Calculated properties

## triclinic Ti-Ta-Nb compound Ti4Ta2Nb (space group P-1)
DFT (r2SCAN) results
states at Fermi level with spin-orbit coupling: 1.42 per eV per atom
cohesive energy with spin-orbit coupling: 5.65 eV/atom

## orthorhombic strontium magnesium nitride (SrMgN) (space group Cmcm)
r2SCAN+rVV10 results
remark: elastically unstable
elastic constant (C11): 126 GPa
elastic constant (C12): 7.9 GPa
elastic constant (C13): 21.7 GPa
elastic constant (C22): 64.7 GPa
elastic constant (C23): 17.2 GPa
elastic constant (C33): 101 GPa